r2SCAN meta-GGA run on LiMg2Ni3Al2 in P4/mmm finished: formation energy from the elements = -0.38 eV per atom
r2SCAN+rVV10 run on NbMo2O8 in #12 finished: mean atomic volume = 15.2 Å³/atom